Computed values

Q: What does optPBE-vdW give for Bi2Ba6K3SbO3 (C2/m) (remark: doubtful: it includes the strain energy of another functional's geometry)?
A: The formation energy from the elements is -1.62 eV/atom.

Q: What does PET-OMat-S (machine-learned potential) give for Au3Lu (Pmmn)?
A: The formation energy from the elements is -0.74 eV/atom.

Task: estimate the optB88-vdW result for Ga9Cu2Sc3 (Immm) (remark: doubtful: it includes the strain energy of another functional's geometry).
Answer: formation energy from the elements -0.38 eV/atom

Q: What does GGA-PBEsol give for Al6PAs5 (Cm)?
A: The formation energy from the elements is -0.45 eV/atom.